GGA-PBEsol gives monoclinic BaCa3Au2O4Cl2 [Pm] a V/N of 20.0 Å³/atom.